Computed values

Q: What does r2SCAN+rVV10 give for MoPtS3Te in P3m1?
A: The V/N is 21 A^3/atom.

Q: What does SevenNet-0 (machine-learned potential) give for TiW2RuN2 in Imm2?
A: The V/N is 12 A^3/atom.

Task: estimate the vdW-DF-cx result for WCu5 in R32 (remark: doubtful: the cells may be in different spin or electronic states, so their differences needn't come from the stated change).
Answer: density of states within about 0.2 eV of the Fermi energy 0.908 states/eV per atom

Task: estimate the HISS result for MgGa2SnN4 in Pmm2.
Answer: V/N 12 A^3/atom

Q: What does rMS-RPBEl give for AgAu3SnSb in Pmm2?
A: The density of states within about 0.4 eV of the Fermi energy is 0.321 states/eV per atom.

Task: estimate the GGA-PBEsol result for pyrochlore-type scandium disilicate (-3% (111) biaxial strain) (remark: without LO-TO splitting).
Answer: highest phonon wavenumber at q = 0 (without LO–TO splitting) 962 cm-1

Task: estimate the revTPSS result for Li5AgCu4 in Cmmm.
Answer: density of states within about 0.2 eV of the Fermi energy 0.317 states/eV per atom

Q: What does WC give for PdPtS2 in I4122?
A: The computed band gap is 0.0 eV.

Q: What does r2SCAN+SOC give for MgRuSn in Pmmm?
A: The density of states within about 0.2 eV of the Fermi energy is 0.438 states/eV per atom.

Q: What does r2SCAN+D3(BJ)-ATM give for Li4AgCl5 in R-3m?
A: The frequency of the lowest Γ-point optical mode (negative values denote imaginary frequencies) is 49.91 cm-1, the mean high-frequency relative permittivity is 3.138, the directionally averaged long-wavelength refractive index is 1.771 and the birefringence (ne − no) is 0.001.

Task: estimate the r2SCAN+rVV10 result for Ni2Ge (dinickel germanide) in Pmmn.
Answer: formation energy from the elements -0.2 eV atom⁻¹
As measured, Ni2Ge (Pnma) has a formation enthalpy of -26.3 kcal/mol, or -0.38 eV/atom (298 K).

Q: What does GGA-PBEsol give for CoZnSi in P21/m (constrained to the CoAlSi lattice)?
A: The λ is 0.246 and the electron MFP at 300 K is 8.307 nm.

Task: estimate the SevenNet-l3i5 (machine-learned potential) result for LuCuSnS3 in P21/m.
Answer: frequency of the lowest Γ-point optical mode (negative values denote imaginary frequencies) 35.77 cm-1

Q: What does HSE give for β-MoGe2 in I4/mmm (+1.6% uniaxial strain along [001])?
A: The computed band gap is 0.0 eV.
Measurements on unstrained MoGe2 (phase not stated) find a band gap of 0 eV (metallic, no gap).

Task: estimate the GGA-PBEsol result for Mg4Cd2TeSe5 in P1 (under uniaxial strain of +2% in the [001] direction, other dimensions fixed).
Answer: mean NN distance 2.611 Å, shortest Mg–neighbor distance in the first coordination shell 2.574 Å and longest center-to-vertex distance in the Mg coordination polyhedron 2.780 Å

Q: What does HSE give for MoWTi2Si2Ge6 in C2?
A: The formation energy from the elements is -0.3 eV atom⁻¹.

Q: What does HSE give for Ga4PAsSb2 in Pmm2 ([010] axis strained uniaxially by +1.5%)?
A: The frequency of the lowest Γ-point optical mode (negative values denote imaginary frequencies) is 60.97 cm-1.

Q: What does r²SCAN give for Ba2ScO3F in P4/nmm (remark: without LO-TO splitting)?
A: The highest phonon wavenumber at q = 0 (without LO–TO splitting) is 596 cm-1.

Q: What does GGA-PBEsol give for RhGe2 in Fm-3m (on the lattice of RhSn2)?
A: The density of states within about 0.2 eV of the Fermi energy is 0.518 states/eV per atom and the Fermi velocity averaged over the Fermi surface is 6.487 10⁵ m/s.

Task: estimate the GGA-PBEsol result for TaZn3 in Pm-3m.
Answer: V/N 14 A^3/atom

Task: estimate the r2SCAN+D3(BJ)-ATM result for In4AsPSb2 in I-4 (under uniaxial strain of +2% in the [001] direction, other dimensions fixed).
Answer: computed band gap 0.2 eV

Q: What does LDA+U give for YCuOTe in P4/nmm?
A: The electron effective mass m* is 0.97 mₑ.

Q: What does RPA@r2SCAN give for YAgAs in P63/mmc?
A: The formation energy from the elements is -0.7 eV atom⁻¹.

Task: estimate the HSE06+BSE result for scheelite-type zirconium germanate (+1.5% (001) biaxial strain).
Answer: BSE refractive index at 589 nm 2.207